compound, symmetry, system, theory, remark, result
amorphous SiO2 surface model (OH coverage = 4.1 nm⁻²), -, "band of the bend of OH bonded to Si (mixed with the Si-O stretch of OH bonded to Si; motion of the slab's own bonds; the 2nd highest in wavenumber of 3 such; one mode per cell) at the reacting site before the step O-H* + O-Si(nPr)Cl2* → (O)2Si(nPr)Cl* + HCl (earlier: Si(nPr)Cl3 binds at O-H and loses Cl as HCl), 1.5 nm² per periodic cell", GGA-PBEsol, "such values missed their lab check in r2SCAN+rVV10; one small patch, and a learned potential made the glass", harmonic wavenumber 979 cm^-1
(CH3)2NNH2(ads) → CH3N(CH2)NH2(ads) + H(ads) on Ru(0001) with 1.3 nm⁻² of preadsorbed hexafluoroacetylacetonate, -, "1.59 nm² cell, hfac: hexafluoroacetylacetonate", r²SCAN+rVV10//rev-vdW-DF2, the same calculation in rev-vdW-DF2 missed its lab check on clean surfaces' barriers; any barrier to entering the layer is left out, E_TS relative to the gas-phase reactant -2.14 eV
a-TiSi2O6, -, one NH3 molecule, r²SCAN+rVV10, "not checked against measurements; a learned potential made the glass; in some cells one of the path's saddles is unconfirmed, so the barrier may be too low, or a lower path may be missing, or counted from a lower form of the glass", "median permeation activation energy E_P (5 cells, maximum along the most favorable pathway through the glass, measured from the free gas) 0.31 eV; zero-point-corrected permeation barrier (maximum along the most favorable pathway through the glass, referenced to the isolated gas-phase species, median of 5 simulation cells) 0.44 eV; median migration energy E_m of 5 model cells (deepest site to the peak of the lowest-barrier path across the glass) 1.41 eV; activation energy for diffusion with ZPE correction (peak of the most favourable route through the glass, measured from the lowest-energy site, median across 5 cells) 1.41 eV"
gallium mononitride, -, "beryllium at the gallium position paired with calcium at the gallium position, charge -1, spin 1/2, about C1 symmetry, nucleus: Ca with 4 N at 2.20 to 2.25 Å, part of the defect, 2.25 Å from the atom with the most spin", DD-PBE0 on HSE06 geometries, the isotropic part lacks core polarization, ⁴³Ca Fermi-contact hyperfine constant -20.4 MHz; anisotropic ⁴³Ca hyperfine constant b (A∥ = a + 2b) -6.85 MHz
monoclinic hafnium(IV) oxide, P21/c, "tungsten at the hafnium position paired with hydrogen at an interstitial site, overall spin moment 2 μB when the defect charge is +1, 1 μB when it is 0, metastable arrangement when it is +1", HISS, the host also self-traps holes; such values missed their lab check, "vertical optical emission energy, defect to valence band, charge 0 before capture 0.80 eV"
O out-diffusion at the Al/Ru-terminated RuAl(110) surface, -, "8 O* per cell, areal density 10.5 nm⁻², weakest-binding O emerging from its minimum-energy site ≤ 2.15 Å deep to its minimum-energy surface site, other O* staying adsorbed", BEEF-vdW + harmonic transition-state theory on rescaled rev-vdW-DF2 geometries and vibrations, not checked against measurements; the saddle leads to a state with another adatom moved, log₁₀(k/s⁻¹) at 200 °C 8.7; log₁₀(k/s⁻¹) at 300 °C 9.4; log₁₀(k/s⁻¹) at 400 °C 9.9
alpha-aluminum(III) oxide, R-3c, "yttrium at the aluminum position paired with an oxygen-site vacancy, most stable geometry for each charge state", r²SCAN, not checked against measurements, "(+/0) defect level above the top of the valence band 3.60 eV; d(E_T − E_V)/dp, +1/0 level -1 meV/GPa; ∂(E_CBM − ε(+1/0))/∂P 51 meV/GPa"
diffusion of nickel in bulk rhodium, -, -, RPBE, the same calculation in r2SCAN missed its lab check, Ni_Rh–V_Rh pair migration barrier 1.52 eV
SrZrO3 in the perovskite structure with 1 H_i and 1 Zr-site Sc per 8 f.u., -, "stress-free P1 cell, most stable ordering found, pseudocubic frame with a ≤ b ≤ c, single-domain state at 0 K, strain held fixed", r²SCAN+rVV10 with PBEsol's Born charges and ε∞, "this method missed its lab check; the cell is polar, so this may be a frozen ferroelectric's response", smallest principal component of the static permittivity tensor 27.8; middle eigenvalue of ε_static 31.3; static dielectric constant ε_s (largest principal component) 35.5
substitutional Ru on a Si site at the C54 TiSi2(001)/bilayer graphene coincidence interface, -, "most stable site, one solute atom per 0.59 nm², matched at 1:4 surface cells, rotated by 0.1°, graphene strained by -2.8% and -3.4%, with a the shortest axis and c the longest", r²SCAN+rVV10, "an idealized interface, with no sites tried inside the graphene", solute-to-nearest-Si distance for the Ru solute 2.33 Å; solute-to-nearest-Ti distance for the Ru solute 2.72 Å; Bader charge of solute Ru -1.12 e; Voronoi polyhedral volume of the Ru solute atom 15.5 Å^3
SiH3Cl* dissociation to SiH3* and Cl* on the Co/Si-terminated CoSi(100) surface at a preadsorbed CH2CHCH2 coverage of 3.4 nm⁻², -, slab cell with a surface area of 1.17 nm², RPBE//rev-vdW-DF2, "the layer rearranges into a higher form than its reference, and a lower one may exist; it may split as it lands; the reactant is unbound in this method, so this means little", reaction barrier measured from the adsorbed reactant 0.81 eV
Al diffusion along the Σ17 (530)[001] symmetric tilt grain boundary in bcc Mo, -, -, RPBE, the same calculation in r2SCAN missed its lab check, Q along [001] (formation + migration) 2.27 eV; Q along [3-50] (formation + migration) 2.67 eV
a-GaZnO (Ga:Zn = 1:5), -, "O atom (neighbours Ga at 1.84 Å (which has 3 O), Zn at 1.98 Å (4 O), Zn at 2.01 Å (4 O), Zn at 2.26 Å (5 O); 2.86 Å from the defect) at an O vacancy (charge 0; the missing O was bonded to 2 Ga and 1 Zn; nearest metals Ga at 1.4 Å, Ga at 1.6 Å, Zn at 1.7 Å, Zn at 3.3 Å and Zn at 3.4 Å), 1 eV broadening applied, energy calibrant: measured ZnO peak", r²SCAN with half a core hole, such values missed their lab check; a learned potential made the glass, "E_onset (O K-edge, σ = 0.25 Mb) 531.84 eV; E_centroid (O K-edge XAS, 528–548 eV) 538.88 eV; position of the 1st of 3 absorption peaks at the O K edge 535.8 eV; E_peak (O K-edge XAS, 2nd of 3 peaks) 538.7 eV; photon energy at the 3rd of 3 O K-edge absorption maxima 542.6 eV"
the reaction cyclo[CH2CH2CH2CH2CH2CH2CHCH]* → cyclo[CH2CH2CH2CHCH2CH2CHCH]* + H* on Ir(100), -, -, r²SCAN+rVV10//rev-vdW-DF2, the same calculation in rev-vdW-DF2 missed its lab check, reaction barrier measured from the adsorbed reactant 0.53 eV; E_TS relative to the gas-phase reactant -1.86 eV
Ru_2/ML-MoTe2 (ML = monolayer), -, "best structure from the search, no reaction with the substrate", GGA-PBEsol, the same calculation in r2SCAN+rVV10 missed its lab check; an atom lies within the surface; includes the cost of raising sunken adatoms to the surface; rests on an intact structure that is metastable against reacting with the surface; a cluster changed between flat and heaped in this method; the flat form isn't level, energy gain per atom on clustering of isolated adatoms (positive if clustering is favorable) -1.21 eV; E_(N−1) + E_1 − E_N (adsorbed clusters and isolated adatom) -2.41 eV
bare C54-TiSi2(001), -, "Cl atom (bonded to Ti of the surface; Cl-surface Ti 2.26 Å; one of 2 alike) of reacted GeCl4 (split into Ge (on Si) and 4 × Cl (on Ti)), coverage 0.64 per nm²", r²SCAN ΔSCF on r²SCAN+rVV10 geometries, "its lab check passed, but had no case like this; the thin slab distorts; the surface is metastable, as it has a lower form; other products may be lower", "E_B(Cl 2p3/2) (E_F = 0, calibrated to one experimental line) 197.92 eV"
polar orthorhombic (Pca21) Hf0.25Zr0.75O2 with Sc on 6.25% of the cation sites and compensating vacancies on 1.56% of the O sites, -, "stress-free, one quasi-random Zr23Hf7Sc2O63 cell, uniform polarization reversal with oxygen crossing the cation planes, through Pbcm", DFT-LDA, the same calculation in r2SCAN+rVV10 missed its lab check; real films switch at far lower fields, "intrinsic coercive field from the maximum slope of the switching path, forward 16.6 MV/cm; backward-switching intrinsic E_c, from the steepest gradient of the energy–polarization path 16.2 MV/cm"
Hf(CH3O)4 + PH3 → Hf(CH3O)3(PH2) + CH3OH (gas-phase protonolysis), -, -, transition-state theory with Eckart tunneling on r²SCAN-D4//ωB97X-D3(BJ), the same calculation in ωB97M-V missed its lab check on rates, log₁₀ of the rate coefficient in cm³ molecule⁻¹ s⁻¹ at 100 °C in the high-pressure limit -25.7; log₁₀ of the rate coefficient in cm³ molecule⁻¹ s⁻¹ at 200 °C in the high-pressure limit -23.0; log₁₀ of the rate coefficient in cm³ molecule⁻¹ s⁻¹ at 300 °C in the high-pressure limit -21.1; log₁₀ of the rate coefficient in cm³ molecule⁻¹ s⁻¹ at 400 °C in the high-pressure limit -19.7
non-crystalline In–Ga–Zn oxide with [In]:[Ga]:[Zn] = 1:3:2, -, "H atom (of a hydroxyl; nearest O at 0.969 and 2.82 Å; its O has Ga at 1.86 Å (which has 4 O), Zn at 2.07 Å (5 O)) at interstitial H (charge -1; as a hydroxyl; nearest metals Ga at 2.3 Å, Zn at 2.5 Å, Zn at 3.0 Å, In at 3.2 Å and Zn at 3.4 Å)", LAK on r²SCAN geometries, "such values missed their lab check, which had only other elements; a learned potential made the glass; metals trap two of the electrons, and in HSE06 such forms are almost never as stable as charge +1", quadrupolar coupling C_Q(²H) 0.293 MHz; quadrupolar asymmetry parameter η_Q 0.09
PtAl2, Fm-3m, "B trapped at a vacancy of Al, B next to 3 Pt and 3 Al, including the vacancy's formation, B taken from α-rhombohedral B, removed Al referred to the pure element", RPBE on rescaled r²SCAN geometries, not checked against measurements, solution energy without ZPE correction 2.64 eV
ZnTe (F-43m) with I on 1.56% of the Te sites (2.8×10²⁰ cm⁻³), -, "periodic array of neutral dopants, at the undoped r2SCAN+rVV10 lattice, no spin-orbit coupling", TASK on r²SCAN geometries, not checked against measurements, "valence-band shift ΔE_v relative to the undoped crystal, aligned at the host cores -0.029 eV; Bloch spectral weight of the VB edge 98 %; VBM weight on I 0.3 %; doping-induced conduction band edge shift (aligned at the host cores) -0.049 eV; unfolded weight at the conduction band edge E_c 97 %; I contribution to the conduction band minimum 1.1 %"
gas-phase abstraction Pt(MeCp)(CH3)3 + F → Pt(MeCp)(CH2)(CH3)2 + HF, -, -, PW6B95-D3(BJ)//ωB97X-D3(BJ), the same calculation in ωB97M-V missed its lab check on transition metals' reaction enthalpies, molar reaction enthalpy Δ_rH at T = 298 K -145.2 kJ/mol
indium monophosphide, -, "arsenic at the indium position, charge +1, spin 1/2, about Td symmetry, nucleus: P with 1 As at 2.47 Å and 3 In at 2.60 Å, with the most spin, mean of 4 alike", r²SCAN on HSE06 geometries, -, Voronoi spin population of the atom 0.177 electrons
wz-Zn0.67Mg0.33O with a cation-site Be concentration of 4.17%, -, "fully relaxed Zn30Mg16Be2O48 supercell, one special quasi-random structure", HSE, not checked against measurements, unit-cell dimension a 3.231 Å; cell length c 5.144 Å